Simulation summary

Compound  Symmetry  System  Theory  Remark  Binding energy to the dislocation in charge state +1 (positive = attractive) [eV]  Binding energy to the dislocation in charge state 0 (positive = attractive) [eV]  Binding energy to the dislocation in charge state -1 (positive = attractive) [eV]
AlN (aluminium nitride)  P63mc  interstitial H at the threading mixed (a+c) dislocation, b = 1/3⟨11-23⟩, line direction [0001], slip plane (1-100), lowest-energy core found, one defect every 10.0 Å along the line  r2SCAN  this method missed its lab check in Si; may not be converged with the cell's size  2.26  2.89  2.14